Calculated properties

SiO2 glass with six Si atoms per OH group (represented by Si36O75H6), reaction Si-O + HCl → Si-Cl + H-O of one molecule with one Si-O bond, for one 1.61 Å Si–O bond chosen for its low-energy transition state, attacked Si coordinated by 4 O, leaving O by 2 Si, Si–O–Si angle 140° by rev-vdW-DF2 on r2SCAN+rVV10 geometries (remark: not checked against measurements; the glass is a bond-switching model) -> reactant complex energy with respect to the isolated molecule and the empty glass -0.43 eV
a-SiC:H (42 at.% H, Si40C44H60), reaction Si-Si + H2O → Si-OH + H-Si of one molecule with one Si-Si bond, at one representative 2.41 Å bond, attacked Si coordinated to 3 C and 1 Si, leaving Si coordinated to 3 C and 1 Si at 100°, 104° and 118° to that bond by PBE0-D3(BJ) on r2SCAN+rVV10 geometries (remark: not checked against measurements; the glass is a bond-switching model) -> reactant complex energy with respect to the isolated molecule and the empty glass -0.03 eV
a-Na2Si2O5, reaction Na-O + H2O → Na-OH + H-O of one molecule with one Na-O bond, at one typical 2.33 Å bond of the attacked NaO5 unit, leaving-group O attached to 1 Si and 3 Na, its other bonds at 94°, 101° and 113° to this one by PBE0-D3(BJ) on r2SCAN+rVV10 geometries (remark: not checked against measurements; a learned potential made the glass; other bonds change too; the search is unsure in glasses with a metal) -> reactant complex energy with respect to the isolated molecule and the empty glass -0.81 eV
OSG network (SiCOH) of composition Si30C10O55H30 with a third as many CH3 groups as silicon atoms, reaction Si-O + HCl → Si-Cl + H-O of one molecule with one Si-O bond, a single 1.65 Å bond, picked for its low TS energy, between the attacked Si (bound to 3 O, 1 C) and the leaving O (bound to 2 Si, bond angle 122°) by PBE0-D3(BJ) on r2SCAN+rVV10 geometries (remark: not checked against measurements; the glass is a bond-switching model) -> reactant complex energy with respect to the isolated molecule and the empty glass -0.41 eV
amorphous SiBCN with 8% H (modelled as Si28B24N54C8H10), reaction Si-C + H2 → Si-H + H-C of one molecule with one Si-C bond, at one 1.77 Å bond picked for a low transition state and for a low product, with the attacked Si bonded to 2 N and 1 C, and the leaving C to 1 B and 2 Si at angles of 110° and 117° to the bond by r2SCAN on r2SCAN+rVV10 geometries (remark: not checked against measurements; the glass is a bond-switching model; this glass's gap and easiest reactions may be those of defects) -> reactant complex energy with respect to the isolated molecule and the empty glass -0.03 eV
H-free a-SiO_xC_y with 9 at.% C (cell composition Si42C10O64), reaction Si-O + HF → Si-F + H-O of one molecule with one Si-O bond, attack on Si bonded to 4 O, cleaving one typical 1.61 Å bond to O that bridges 2 Si at 122° by r2SCAN on r2SCAN+rVV10 geometries (remark: not checked against measurements; the glass is a bond-switching model) -> reactant complex energy with respect to the isolated molecule and the empty glass -0.32 eV
organosilicate glass (SiCOH) with CH2 as a quarter of its bridges (modelled as Si32C16O48H32), reaction Si-O + H2 → Si-H + H-O of one molecule with one Si-O bond, at one 1.63 Å bond picked for a low transition state, with the attacked Si bonded to 3 O and 1 C, and the leaving O to 2 Si at an angle of 127° to the bond by r2SCAN on r2SCAN+rVV10 geometries (remark: not checked against measurements; the glass is a bond-switching model) -> reactant complex energy with respect to the isolated molecule and the empty glass 0.02 eV
a-SiO2, reaction Si-O + HF → Si-F + H-O of one molecule with one Si-O bond, attack on Si bonded to 4 O, cleaving one typical 1.63 Å bond to O that bridges 2 Si at 128° by r2SCAN+rVV10 (remark: not checked against measurements; a learned potential made the glass) -> reactant complex energy with respect to the isolated molecule and the empty glass -0.45 eV
carbon-doped oxide (SiCOH) with two CH3 for every three Si (amorphous Si27C18O45H54 model), reaction Si-O + HF → Si-F + H-O of one molecule with one Si-O bond, attack at the Si of one SiO3C1 unit, 1.63 Å bond taken as typical, leaving O shared by 2 Si with a bridging angle of 148° by rev-vdW-DF2 on r2SCAN+rVV10 geometries (remark: not checked against measurements; the glass is a bond-switching model) -> reactant complex energy with respect to the isolated molecule and the empty glass 0.38 eV
P-doped silica glass (PSG, atomic P/Si = 1/8, Si32P4O74 supercell), reaction P-O + NH3 → P-NH2 + H-O of one molecule with one P-O bond, for one 1.59 Å P–O bond chosen for its low-energy transition state, attacked P coordinated by 4 O, leaving O by 2 P, P–O–P angle 132° by PBE0-D3(BJ) on r2SCAN+rVV10 geometries (remark: not checked against measurements; the glass is a bond-switching model) -> reactant complex energy with respect to the isolated molecule and the empty glass -0.31 eV
amorphous GeO2, reaction Ge-O + H2O → Ge-OH + H-O of one molecule with one Ge-O bond, at one 1.75 Å bond picked for a low transition state, with the attacked Ge bonded to 4 O, and the leaving O to 2 Ge at an angle of 126° to the bond by rev-vdW-DF2 on r2SCAN+rVV10 geometries (remark: not checked against measurements; a learned potential made the glass) -> reactant complex energy with respect to the isolated molecule and the empty glass -0.59 eV
amorphous SiCN:H dielectric whose H atomic fraction is 39% (represented by Si36N22C28H54), reaction Si-N + NH3 → Si-NH2 + H-N of one molecule with one Si-N bond, one reaction site chosen for its low-lying saddle point, scissile bond 1.77 Å, target Si with a first shell of 3 N and 1 C, leaving N shared by 3 Si at 118° and 122° to the scissile bond by r2SCAN+rVV10 (remark: not checked against measurements; the glass is a bond-switching model) -> reactant complex energy with respect to the isolated molecule and the empty glass -0.39 eV
a-HfAl2O5, reaction Al-O + H2O → Al-OH + H-O of one molecule with one Al-O bond, one site selected for a low-lying transition state and product, d(Al–O) = 1.73 Å, ∠Al–O–Al = 116° and 125° involving this bond, attacked Al with 4 O neighbors, leaving O with 3 Al by PBE0-D3(BJ) on r2SCAN+rVV10 geometries (remark: not checked against measurements; a learned potential made the glass; the search is unsure in glasses with a metal) -> reactant complex energy with respect to the isolated molecule and the empty glass 0.00 eV
a-HfSiO4, reaction Si-O + H2O → Si-OH + H-O of one molecule with one Si-O bond, attack on Si with 4 O ligands, at one bond of length 1.65 Å selected for a low TS, leaving O attached to 1 Si and 2 Hf at 102° and 127° relative to the bond by r2SCAN+rVV10 (remark: not checked against measurements; a learned potential made the glass; other bonds change too; the search is unsure in glasses with a metal) -> reactant complex energy with respect to the isolated molecule and the empty glass -0.73 eV
a-Al2O3, reaction Al-O + H2 → Al-H + H-O of one molecule with one Al-O bond, single 1.72 Å bond picked for low TS energy, attacked Al 4-fold coordinated by O, leaving O 3-fold coordinated by Al with its other bonds at 127° and 148° to this one by PBE0-D3(BJ) on r2SCAN+rVV10 geometries (remark: not checked against measurements; a learned potential made the glass; other bonds change too; the search is unsure in glasses with a metal; includes a lasting rearrangement of the glass) -> reactant complex energy with respect to the isolated molecule and the empty glass 0.23 eV
a-Si4O5N2, reaction Si-O + HF → Si-F + H-O of one molecule with one Si-O bond, attack on Si bonded to 4 O, cleaving one typical 1.59 Å bond to O that bridges 2 Si at 128° by r2SCAN+rVV10 (remark: not checked against measurements; a learned potential made the glass) -> reactant complex energy with respect to the isolated molecule and the empty glass -0.43 eV
SiOCN (amorphous, 11 at% H, model formula Si40O40N18C10H14), reaction Si-C + NH3 → Si-NH2 + H-C of one molecule with one Si-C bond, at a single typical bond 1.86 Å long, where the attacked Si has 2 Si–O, 1 Si–N and 1 Si–C bonds and the leaving C has 2 C–H and 2 C–Si bonds, the reacting one at 109°, 110° and 112° to the others by r2SCAN+rVV10 (remark: not checked against measurements; the glass is a bond-switching model) -> reactant complex energy with respect to the isolated molecule and the empty glass -0.60 eV
BPSG dielectric containing three boron and two phosphorus atoms per 14 silicon atoms (represented by Si28B6P4O75), reaction B-O + H2O → B-OH + H-O of one molecule with one B-O bond, one 1.36 Å bond screened for low product energy, nearest neighbours 3 O for the attacked B and 1 B plus 1 Si for the leaving O, whose bond angle is 149° by r2SCAN on r2SCAN+rVV10 geometries (remark: not checked against measurements; the glass is a bond-switching model) -> reactant complex energy with respect to the isolated molecule and the empty glass -0.42 eV
a-Si3N4, reaction Si-N + HF → Si-F + H-N of one molecule with one Si-N bond, single 1.78 Å bond picked for low TS energy, attacked Si 4-fold coordinated by N, leaving N 3-fold coordinated by Si with its other bonds at 116° and 125° to this one by PBE0-D3(BJ) on r2SCAN+rVV10 geometries (remark: not checked against measurements; a learned potential made the glass) -> reactant complex energy with respect to the isolated molecule and the empty glass 0.22 eV
a-GeS2, reaction Ge-S + H2O → Ge-OH + H-S of one molecule with one Ge-S bond, attack on Ge bonded to 4 S, cleaving one typical 2.23 Å bond to S that bridges 2 Ge at 109° by PBE0-D3(BJ) on r2SCAN+rVV10 geometries (remark: not checked against measurements; a learned potential made the glass; other bonds change too) -> reactant complex energy with respect to the isolated molecule and the empty glass -0.25 eV
Si52N56H16 model of Si-rich a-SiN:H with 13% hydrogen content, reaction Si-Si + HF → Si-F + H-Si of one molecule with one Si-Si bond, at one 2.56 Å bond picked for a low transition state, with the attacked Si bonded to 1 H, 2 N and 1 Si, and the leaving Si to 1 N and 3 Si at angles of 89°, 118° and 126° to the bond by rev-vdW-DF2 on r2SCAN+rVV10 geometries (remark: not checked against measurements; the glass is a bond-switching model) -> reactant complex energy with respect to the isolated molecule and the empty glass -0.68 eV
sp²-bonded amorphous phase of BN, reaction B-N + NH3 → B-NH2 + H-N of one molecule with one B-N bond, one representative bond, d(B–N) = 1.46 Å, forming ∠B–N–B = 106° and 128°, attacked B bound to 3 N, leaving N to 3 B by PBE0-D3(BJ) on r2SCAN+rVV10 geometries (remark: not checked against measurements; the glass is a bond-switching model; other bonds change too; the molecule is no longer intact at the start) -> reactant complex energy with respect to the isolated molecule and the empty glass -0.08 eV
hydrogenated amorphous silicon, with 10% H (modelled as H12Si108), reaction Si-H + H2O → Si-OH + H2 of one molecule with one Si-H bond, at one 1.49 Å bond picked as typical, with the attacked Si bonded to H at 1.49, H at 1.49, Si at 2.30 and Si at 2.30 Å, and the leaving H to 1 Si by r2SCAN on r2SCAN+rVV10 geometries (remark: not checked against measurements; a learned potential made the glass; some cells of the glass have a lower form) -> reactant complex energy with respect to the isolated molecule and the empty glass 0.64 eV
amorphous CaMgSi2O6, reaction Ca-O + H2O → Ca-OH + H-O of one molecule with one Ca-O bond, at one 2.45 Å bond picked for a low transition state and for a low product, with the attacked Ca bonded to 5 O, and the leaving O to 1 Si, 1 Mg and 1 Ca at angles of 98° and 137° to the bond by rev-vdW-DF2 on r2SCAN+rVV10 geometries (remark: not checked against measurements; a learned potential made the glass; other bonds change too; the search is unsure in glasses with a metal) -> reactant complex energy with respect to the isolated molecule and the empty glass -0.48 eV
a-Y2Si2O7, reaction Si-O + H2O → Si-OH + H-O of one molecule with one Si-O bond, for a representative 1.64 Å bond between the Si under attack (bound to 4 O) and the leaving-group O (bound to 1 Si and 2 Y, at 97° and 124° to the bond) by r2SCAN+rVV10 (remark: not checked against measurements; a learned potential made the glass; other bonds change too; the search is unsure in glasses with a metal) -> reactant complex energy with respect to the isolated molecule and the empty glass 0.02 eV
amorphous silicon oxyfluoride (SiOF) whose F atomic fraction is 7% (represented by Si36F8O68), reaction Si-O + H2 → Si-H + H-O of one molecule with one Si-O bond, attack on Si bonded to 4 O, cleaving one typical 1.62 Å bond to O that bridges 2 Si at 128° by PBE0-D3(BJ) on r2SCAN+rVV10 geometries (remark: not checked against measurements; the glass is a bond-switching model) -> reactant complex energy with respect to the isolated molecule and the empty glass -0.15 eV
Si44N62H26 supercell representing amorphous SiN:H with 20 at% H, reaction Si-H + NH3 → Si-NH2 + H2 of one molecule with one Si-H bond, attack at Si with bonds of 1.48 Å to H and 1.72, 1.73 and 1.75 Å to N, leaving H attached to 1 Si, at one 1.48 Å bond selected for a low-energy TS by r2SCAN on r2SCAN+rVV10 geometries (remark: not checked against measurements; the glass is a bond-switching model) -> reactant complex energy with respect to the isolated molecule and the empty glass 0.57 eV
a-Zr2Al2O7, reaction Al-O + NH3 → Al-NH2 + H-O of one molecule with one Al-O bond, for a representative 1.78 Å bond between the Al under attack (bound to 5 O) and the leaving-group O (bound to 2 Al and 1 Zr, at 95° and 136° to the bond) by PBE0-D3(BJ) on r2SCAN+rVV10 geometries (remark: not checked against measurements; a learned potential made the glass; other bonds change too; the search is unsure in glasses with a metal; includes a lasting rearrangement of the glass) -> reactant complex energy with respect to the isolated molecule and the empty glass 1.27 eV
a-TiO2, reaction Ti-O + H2O → Ti-OH + H-O of one molecule with one Ti-O bond, attack on Ti bonded to 6 O, cleaving one typical 1.77 Å bond to O that bridges 2 Ti at 155° by PBE0-D3(BJ) on r2SCAN+rVV10 geometries (remark: not checked against measurements; a learned potential made the glass; other bonds change too; the search is unsure in glasses with a metal) -> reactant complex energy with respect to the isolated molecule and the empty glass 0.27 eV
amorphous ZrSiO4, reaction Si-O + H2O → Si-OH + H-O of one molecule with one Si-O bond, at one 1.64 Å bond picked as typical, with the attacked Si bonded to 4 O, and the leaving O to 1 Si and 2 Zr at angles of 113° and 132° to the bond by rev-vdW-DF2 on r2SCAN+rVV10 geometries (remark: not checked against measurements; a learned potential made the glass; other bonds change too; the search is unsure in glasses with a metal) -> reactant complex energy with respect to the isolated molecule and the empty glass -0.76 eV
a-HfO2, reaction Hf-O + H2 → Hf-H + H-O of one molecule with one Hf-O bond, one typical site with d(Hf–O) = 2.17 Å, CN(attacked Hf) = 7 O, CN(leaving O) = 4 Hf, ∠Hf–O–Hf = 101°, 106° and 130° to this bond by r2SCAN+rVV10 (remark: not checked against measurements; a learned potential made the glass; the search is unsure in glasses with a metal) -> reactant complex energy with respect to the isolated molecule and the empty glass 0.36 eV